First-principles data

Q: What does GGA-PBE give for Cu₃Ni(111) surface in Pm3̄m, cubic (8.2 Å thick film)?
A: The work function φ is 4.72 eV.

Q: What does DFT-LDA give for a neutral Se antisite on the S site (site 1 of 4) in ordered SnSSe₀.₅Te₀.₅ in P3m1, trigonal (supercell size: 36 atoms, reference: pure elements) (remark: doubtful: it includes the strain energy of another functional's geometry)?
A: The defect formation enthalpy ΔH_f is 0.18 eV.

Task: estimate the DFT-LDA result for CoPtSi₄(112̄0) surface in R3̄m, rhombohedral (3.9 Å thick film) (remark: doubtful: it includes the strain energy of another functional's geometry).
Answer: E_surf 1.67 J m⁻²

Task: estimate the mBJ result for Zn substituting for Ga in GaAlO3 in R32 (1 in 8).
Answer: total spin magnetic moment of the cell 1 Bohr magnetons and largest atomic spin magnetic moment 0.129 Bohr magnetons